Computed values

formula, space group, system, method, remark, result
Cd3STe2, #44, -3% isotropic strain within the (001) plane, DFT (PBEsol), doubtful, harmonic mean of the directional hole effective masses 0.135 m₀
GeSb3, R-3m, -, DFT (PBEsol), -, E_form 0.08 eV per atom